Relaxed structures from a DFT study of interstitial Ni in SiC (P63mc); 4H polytype

They can include metastable forms, forms that only their symmetry keeps from distorting, and reference structures, such as a clean host or a free molecule. Many lattices were held, and may come from another functional.

A supercell with the defect (36 C, 1 Ni and 36 Si atoms, charge +1, net moment 1 μB), relaxed in r2SCAN:
73
Lattice="9.228 0 0 4.614 7.9917 0 0 0 10.0714" pbc="T T T"
Si 12.302 5.329 -0.001
Ni 1.543 0.87 1.359
C 6.159 0.001 1.887
C 4.627 2.673 1.884
C 7.669 2.677 1.882
C 10.752 2.747 1.882
C 3.08 5.327 1.887
C 6.15 5.31 1.883
C 9.231 5.324 1.887
C 7.772 7.945 1.902
C 13.755 7.966 1.874
Si 6.153 1.773 2.525
Si 4.612 4.441 2.526
Si 7.695 4.442 2.525
Si 10.776 4.464 2.533
Si 9.265 7.087 2.537
Si 12.288 7.084 2.534
Si 3.16 1.803 2.587
Si 9.156 1.827 2.586
Si 6.187 7.014 2.589
C 3.082 1.78 4.437
C 6.152 1.775 4.414
C 9.223 1.779 4.438
C 4.614 4.44 4.415
C 7.691 4.441 4.413
C 10.767 4.447 4.414
C 6.152 7.097 4.437
C 9.236 7.1 4.415
C 12.298 7.099 4.415
Si 6.153 -0.001 5.041
Si 7.68 2.67 5.049
Si 10.765 2.676 5.041
Si 9.23 5.328 5.041
Si 12.303 5.328 5.042
Si 7.7 7.987 5.042
Si 13.831 7.987 5.04
Si 4.625 2.67 5.05
Si 6.152 5.315 5.051
C 4.618 2.666 6.926
C 7.685 2.667 6.924
C 10.766 2.67 6.919
C 6.152 5.323 6.926
C 9.229 5.329 6.92
C 12.303 5.328 6.921
C 7.693 7.99 6.92
C 10.765 7.991 6.92
C 13.837 7.989 6.918
Si 1.536 0.889 7.523
Si 4.619 0.891 7.543
Si 7.682 0.892 7.539
Si 3.08 3.556 7.543
Si 9.222 3.556 7.541
Si 4.613 6.209 7.541
Si 7.69 6.21 7.542
Si 6.151 3.552 7.56
Si 10.766 6.216 7.551
C 1.526 0.895 9.387
C 4.628 0.895 9.435
C 7.669 0.897 9.428
C 3.089 3.563 9.434
C 9.211 3.564 9.431
C 4.611 6.198 9.432
C 7.691 6.2 9.434
C 10.766 6.216 9.447
C 6.15 3.553 9.451
Si 10.764 2.736 10.007
Si 7.752 7.955 10.015
Si 13.776 7.956 10.001
Si 4.613 2.665 10.067
Si 7.687 2.666 10.065
Si 6.15 5.328 10.065
Si 9.23 5.329 10.07
Si 10.766 7.989 10.069

A supercell with the defect (128 C, 1 Ni and 128 Si atoms, charge +1, net moment 1 μB), relaxed in r2SCAN:
257
Lattice="12.304 0 0 6.152 10.6556 0 0 0 20.1428" pbc="T T T"
Ni 1.531 0.893 1.381
C 6.153 -0.001 1.887
C 9.218 0 1.888
C 4.642 2.68 1.883
C 7.69 2.664 1.886
C 10.746 2.678 1.884
C 13.858 2.761 1.869
C 3.077 5.329 1.887
C 6.153 5.327 1.886
C 9.224 5.325 1.886
C 12.295 5.336 1.887
C 4.608 7.98 1.888
C 7.691 7.968 1.884
C 10.77 7.978 1.888
C 13.84 7.99 1.888
C 9.315 10.62 1.877
C 18.372 10.607 1.904
Si 6.165 1.774 2.524
Si 9.214 1.774 2.525
Si 7.69 4.439 2.522
Si 4.619 4.452 2.524
Si 10.759 4.453 2.525
Si 13.832 4.478 2.533
Si 6.144 7.092 2.525
Si 9.236 7.091 2.525
Si 12.305 7.104 2.524
Si 15.374 7.102 2.524
Si 10.791 9.737 2.534
Si 16.878 9.741 2.539
Si 13.838 9.763 2.525
Si 3.162 1.817 2.589
Si 12.204 1.791 2.592
Si 7.663 9.675 2.59
C 3.083 1.78 4.442
C 6.154 1.776 4.416
C 9.229 1.777 4.417
C 12.298 1.782 4.441
C 4.615 4.442 4.416
C 7.691 4.441 4.414
C 10.767 4.442 4.417
C 13.842 4.45 4.419
C 6.153 7.104 4.417
C 9.23 7.103 4.417
C 12.306 7.105 4.415
C 15.381 7.105 4.415
C 7.692 9.76 4.44
C 10.775 9.763 4.419
C 13.843 9.768 4.415
C 16.911 9.763 4.421
Si 6.156 0 5.046
Si 9.223 0.001 5.048
Si 7.69 2.666 5.044
Si 3.078 5.332 5.046
Si 6.154 5.327 5.044
Si 9.226 5.327 5.045
Si 12.302 5.332 5.048
Si 4.612 7.987 5.048
Si 10.769 7.988 5.048
Si 13.842 7.992 5.044
Si 4.627 2.672 5.058
Si 10.753 2.673 5.059
Si 13.843 2.678 5.051
Si 7.691 7.976 5.059
Si 9.24 10.65 5.051
Si 18.447 10.65 5.053
C -0.001 -0.001 6.93
C 6.153 0 6.928
C 9.227 0 6.929
C 4.616 2.665 6.933
C 7.69 2.664 6.928
C 10.763 2.665 6.934
C 13.841 2.666 6.929
C 3.076 5.328 6.928
C 6.152 5.327 6.928
C 9.227 5.327 6.928
C 12.303 5.328 6.929
C 4.614 7.99 6.929
C 7.69 7.988 6.934
C 10.766 7.99 6.929
C 13.842 7.992 6.926
C 9.229 10.654 6.929
Si 1.538 0.888 7.561
Si 4.615 0.887 7.563
Si 7.689 0.888 7.562
Si 10.762 0.887 7.563
Si 3.076 3.553 7.563
Si 6.153 3.552 7.564
Si 9.224 3.552 7.564
Si 12.302 3.553 7.563
Si 4.614 6.214 7.562
Si 7.689 6.212 7.564
Si 10.764 6.214 7.562
Si 13.841 6.216 7.56
Si 6.15 8.876 7.563
Si 9.228 8.877 7.563
Si 12.304 8.878 7.56
Si 15.378 8.878 7.56
C 1.536 0.886 9.449
C 13.84 6.214 9.449
C 12.302 8.878 9.449
C 15.378 8.878 9.45
C 4.612 0.886 9.451
C 7.688 0.887 9.451
C 10.764 0.886 9.451
C 3.074 3.55 9.451
C 6.151 3.55 9.452
C 9.225 3.55 9.452
C 12.302 3.55 9.451
C 4.613 6.214 9.451
C 7.688 6.213 9.452
C 10.763 6.214 9.451
C 6.15 8.878 9.451
C 9.226 8.878 9.451
Si -0.001 -0.001 10.074
Si 1.537 2.663 10.074
Si 4.613 2.663 10.074
Si 7.689 2.663 10.075
Si 10.765 2.663 10.074
Si 3.075 5.327 10.073
Si 6.151 5.327 10.075
Si 9.227 5.327 10.076
Si 12.303 5.327 10.074
Si 4.613 7.99 10.074
Si 7.689 7.99 10.074
Si 10.765 7.99 10.074
Si 13.841 7.991 10.073
Si 9.227 10.654 10.074
Si 12.304 10.654 10.073
Si 15.379 10.654 10.074
C 0 0 11.958
C 3.076 0 11.958
C 6.153 0 11.958
C 9.228 0 11.958
C 1.538 2.664 11.958
C 4.615 2.664 11.959
C 7.69 2.664 11.96
C 10.766 2.664 11.959
C 3.076 5.328 11.958
C 6.152 5.328 11.96
C 9.228 5.328 11.96
C 12.304 5.328 11.958
C 4.614 7.992 11.958
C 7.69 7.991 11.959
C 10.766 7.991 11.958
C 13.842 7.992 11.957
Si 3.077 1.777 12.586
Si 6.154 1.776 12.587
Si 9.229 1.777 12.587
Si 12.305 1.777 12.586
Si 4.615 4.441 12.587
Si 7.691 4.441 12.589
Si 10.767 4.441 12.587
Si 13.843 4.442 12.586
Si 6.153 7.104 12.587
Si 9.23 7.104 12.587
Si 12.306 7.105 12.586
Si 15.381 7.105 12.586
Si 7.691 9.768 12.586
Si 10.768 9.768 12.586
Si 13.843 9.768 12.586
Si 16.919 9.768 12.586
C 3.079 1.779 14.479
C 6.156 1.777 14.479
C 9.23 1.778 14.48
C 12.306 1.779 14.479
C 4.617 4.443 14.479
C 7.693 4.442 14.482
C 10.769 4.443 14.48
C 13.845 4.444 14.478
C 6.154 7.106 14.48
C 9.231 7.105 14.48
C 12.308 7.107 14.479
C 15.382 7.107 14.479
C 7.693 9.769 14.479
C 10.771 9.769 14.478
C 13.845 9.769 14.479
C 16.92 9.769 14.479
Si 0 0.001 15.095
Si 3.08 0 15.094
Si 6.156 0 15.098
Si 9.229 0.001 15.099
Si 1.54 2.668 15.094
Si 4.618 2.666 15.095
Si 7.692 2.665 15.101
Si 10.766 2.666 15.096
Si 3.078 5.332 15.097
Si 6.154 5.329 15.101
Si 9.23 5.329 15.101
Si 12.306 5.331 15.098
Si 4.615 7.993 15.099
Si 7.692 7.992 15.097
Si 10.769 7.992 15.098
Si 13.844 7.993 15.101
C -0.001 -0.001 16.986
C 3.082 -0.001 16.984
C 6.157 -0.001 16.987
C 9.228 0 16.989
C 4.619 2.667 16.982
C 7.691 2.664 16.992
C 10.764 2.666 16.985
C 13.844 2.67 16.983
C 6.153 5.329 16.992
C 9.229 5.329 16.992
C 12.305 5.332 16.987
C 15.381 5.333 16.986
C 4.613 7.992 16.989
C 7.691 7.99 16.986
C 10.77 7.991 16.987
C 13.843 7.993 16.992
Si 1.54 0.89 17.589
Si 4.623 0.892 17.602
Si 7.691 0.888 17.617
Si 10.76 0.891 17.606
Si 3.084 3.558 17.601
Si 6.154 3.553 17.617
Si 9.227 3.553 17.618
Si 12.298 3.557 17.603
Si 4.614 6.216 17.617
Si 7.69 6.214 17.618
Si 10.766 6.216 17.617
Si 13.842 6.217 17.617
Si 6.152 8.873 17.606
Si 9.23 8.872 17.604
Si 12.305 8.879 17.618
Si 15.38 8.879 17.618
C 1.547 0.894 19.46
C 4.635 0.895 19.498
C 7.689 0.887 19.516
C 10.747 0.893 19.504
C 3.094 3.567 19.496
C 6.153 3.552 19.515
C 9.226 3.551 19.516
C 12.286 3.566 19.5
C 4.614 6.215 19.515
C 7.688 6.213 19.516
C 10.763 6.214 19.515
C 13.84 6.215 19.517
C 6.148 8.86 19.505
C 9.231 8.857 19.501
C 12.302 8.878 19.517
C 15.378 8.878 19.517
Si 4.619 2.667 20.132
Si 7.69 2.663 20.138
Si 10.763 2.667 20.133
Si 13.843 2.74 20.069
Si 6.152 5.327 20.138
Si 9.227 5.327 20.139
Si 12.299 5.338 20.139
Si 15.383 5.337 20.138
Si 7.691 7.987 20.134
Si 10.772 7.982 20.14
Si 13.841 7.991 20.14
Si 16.91 7.983 20.14
Si 9.293 10.619 20.074
Si 18.394 10.62 20.085
Si 12.313 10.653 20.138
Si 15.369 10.652 20.139

A supercell with the defect (36 C, 1 Ni and 36 Si atoms, charge +1, net moment 1 μB), relaxed in HSE06 with r2SCAN's correction to the forces for the k-mesh:
73
Lattice="9.2062 0 0 4.6031 7.9728 0 0 0 10.0483" pbc="T T T"
Si 10.737 7.968 -0.001
Ni 1.545 0.901 1.368
C 4.618 2.666 1.88
C 7.648 2.668 1.879
C 10.72 2.744 1.873
C 3.073 5.313 1.883
C 6.136 5.294 1.88
C 9.208 5.309 1.882
C 7.743 7.92 1.901
C 13.737 7.938 1.87
C 10.747 7.971 1.883
Si 6.142 1.769 2.519
Si 4.604 4.433 2.521
Si 7.678 4.432 2.519
Si 10.755 4.462 2.527
Si 9.246 7.073 2.527
Si 12.263 7.072 2.522
Si 3.172 1.794 2.59
Si 9.128 1.825 2.588
Si 6.175 6.997 2.586
C 3.082 1.782 4.431
C 6.143 1.776 4.404
C 9.207 1.78 4.433
C 4.609 4.435 4.405
C 7.679 4.436 4.404
C 10.747 4.442 4.403
C 6.142 7.086 4.431
C 9.218 7.09 4.403
C 12.275 7.089 4.402
Si 6.141 0.001 5.028
Si 4.618 2.667 5.041
Si 7.662 2.667 5.039
Si 10.742 2.674 5.029
Si 6.14 5.305 5.039
Si 9.21 5.319 5.027
Si 12.276 5.32 5.028
Si 7.684 7.968 5.032
Si 13.799 7.968 5.029
C 4.608 2.659 6.912
C 7.666 2.66 6.909
C 10.74 2.663 6.903
C 6.137 5.309 6.911
C 9.207 5.317 6.903
C 12.273 5.315 6.904
C 7.675 7.97 6.906
C 10.739 7.971 6.904
C 13.803 7.969 6.903
Si 1.528 0.883 7.504
Si 4.606 0.885 7.526
Si 7.661 0.886 7.523
Si 3.071 3.546 7.524
Si 6.134 3.541 7.544
Si 9.196 3.546 7.521
Si 4.599 6.191 7.524
Si 7.669 6.192 7.525
Si 10.738 6.199 7.533
C 1.513 0.882 9.364
C 4.61 0.887 9.415
C 7.644 0.889 9.408
C 3.078 3.55 9.41
C 6.13 3.538 9.431
C 9.181 3.552 9.406
C 4.593 6.175 9.41
C 7.665 6.179 9.413
C 10.734 6.196 9.425
Si 4.599 2.656 10.043
Si 7.665 2.656 10.041
Si 10.735 2.732 9.972
Si 6.132 5.311 10.043
Si 9.205 5.315 10.045
Si 12.27 5.314 10.047
Si 7.728 7.935 9.986
Si 13.743 7.934 9.972

A supercell with the defect (36 C, 1 Ni and 36 Si atoms, charge +1, net moment 1 μB), relaxed in PBEsol with r2SCAN's correction to the forces for the k-mesh:
73
Lattice="9.2371 0 0 4.6185 7.9995 0 0 0 10.0796" pbc="T T T"
Si 4.611 2.664 0
Si 9.236 5.331 0.002
Si 12.308 5.33 0.005
Si 10.773 7.991 0.003
Ni 1.525 0.819 1.275
C 6.171 0.003 1.889
C 4.626 2.671 1.886
C 7.673 2.681 1.883
C 10.762 2.732 1.906
C 3.085 5.335 1.892
C 6.153 5.312 1.883
C 9.243 5.332 1.891
C 7.775 7.958 1.923
C 13.762 7.991 1.89
Si 6.16 1.78 2.527
Si 4.618 4.444 2.528
Si 7.707 4.449 2.526
Si 10.794 4.465 2.536
Si 9.282 7.101 2.542
Si 12.309 7.094 2.546
Si 3.143 1.811 2.577
Si 9.184 1.85 2.578
Si 6.22 7.021 2.587
C 3.089 1.789 4.437
C 6.164 1.784 4.418
C 9.239 1.788 4.44
C 4.624 4.451 4.419
C 7.706 4.454 4.416
C 10.785 4.459 4.418
C 6.163 7.113 4.439
C 9.253 7.115 4.421
C 12.315 7.112 4.426
Si 3.093 0.003 5.042
Si 6.162 0.006 5.048
Si 9.229 0.002 5.04
Si 7.692 2.677 5.05
Si 10.779 2.683 5.042
Si 3.08 5.336 5.049
Si 9.243 5.338 5.045
Si 4.629 2.676 5.052
Si 6.16 5.325 5.052
C 6.158 -0.001 6.929
C 4.622 2.669 6.933
C 7.694 2.672 6.929
C 10.777 2.674 6.923
C 3.079 5.333 6.93
C 6.16 5.329 6.931
C 9.24 5.334 6.927
C 7.704 7.996 6.923
C 13.852 7.997 6.925
Si 1.542 0.892 7.524
Si 4.622 0.89 7.549
Si 7.69 0.893 7.544
Si 9.23 3.557 7.549
Si 4.617 6.213 7.546
Si 7.697 6.213 7.548
Si 3.08 3.556 7.552
Si 6.155 3.553 7.565
Si 10.775 6.22 7.559
C 1.521 0.901 9.383
C 4.624 0.89 9.444
C 7.666 0.896 9.434
C 3.083 3.558 9.446
C 9.212 3.562 9.443
C 4.608 6.192 9.439
C 7.691 6.195 9.441
C 6.146 3.549 9.458
C 10.77 6.216 9.456
Si 10.766 2.739 10.033
Si 7.765 7.947 10.035
Si 13.773 7.951 10.011
Si 7.687 2.669 10.077
Si 6.152 5.327 10.075
